r2SCAN run on Sc-Zr-Au compound ScZr2Au (Immm) finished: elastic tensor component C11 = 144 GPa, elastic tensor component C12 = 80.3 GPa, elastic tensor component C13 = 78.8 GPa, elastic tensor component C22 = 160 GPa, elastic tensor component C23 = 45.9 GPa, elastic tensor component C33 = 149 GPa
r2SCAN+rVV10 run on silver mercury fluoride Ag2HgF6 (P-1) finished: main component Vzz of the EFG tensor at Ag = -11.4 ×10²¹ V/m², electric field gradient asymmetry η at the silver nucleus = 0.03